formula; space group; case; theory; result
CaSnSeO6; No. 149; -; r²SCAN; "mass density 4.884 g/cm^3; mean nearest-neighbour (NN) spacing 1.903 angstrom; cell parameter a 5.119 angstrom; lattice parameter c 5.001 angstrom; average nearest-neighbor distance at the 6-coordinate Sn site 2.055 angstrom"
BaSrS2O6; R-3; on the lattice of BaSrSe2O6; PBEsol; "lowest zone-centre optic mode frequency (negative when imaginary) 55.84 1/cm; mean electronic dielectric constant ε_∞ 2.953; static refractive index n(0) averaged over directions 1.718; optical anisotropy Δn (n_e − n_o) -0.087"